First-principles data

| Formula | Case | Method | Remark | Result |
|---|---|---|---|---|
| bilayer of α-In2Se3-type Ga2S3 (fourfold side up) on α-In2Se3-type Ga2S3 (fourfold side down) sliding from AbBcA BcAaB to AbBcA CaBbC stacking | stacking listed bottom to top, anions in uppercase | optB86b-vdW | not checked against measurements; sensitive to the choice of valence shells; a change to the β form may be easier than sliding | sliding barrier (out of AbBcA BcAaB stacking) 20.54 meV per unit cell; sliding barrier per area (out of AbBcA BcAaB stacking) 1.820 meV/Å²; sliding barrier (out of AbBcA CaBbC stacking) 11.19 meV per unit cell |
| parallel H-MoTe₂ homobilayer along the lateral displacement pathway from AbA BcB to AbA CaC | vertical pressure Pz = 0.5 GPa, site labels in bottom-up order, uppercase anions | rev-vdW-DF2 | not checked against measurements; sensitive to the choice of valence shells | sliding energy barrier 27.48 meV per unit cell; area-normalized sliding barrier 2.557 meV Å⁻²; critical shear stress for interlayer sliding 637 MPa |